Computed values

orthorhombic PdPtGeSi (#31), on the lattice of PdNiGeSi; DFT (PBE); electronic density of states near the Fermi level (within about 0.2 eV): 0.238 states/eV per atom